a-SiO2 with 4.1 surface OH sites per nm², band of the O-H stretch of hydrogen-bonded OH bonded to Si (the lower in wavenumber of 2 such; one mode per cell) at the reacting site after the step (O)2Hf(NEtMe)2* + H2O → (O)2Hf(NEtMe)(OH)* + HNEtMe (earlier: Hf(NEtMe)4 binds at O-H and loses NEtMe as HNEtMe, then the grafted group loses NEtMe as HNEtMe to another O-H), 1.5 nm² cell; rev-vdW-DF2 (remark: such values missed their lab check in r2SCAN+rVV10; one small patch, and a learned potential made the glass; the product may have lower forms); harmonic wavenumber: 3188 cm-1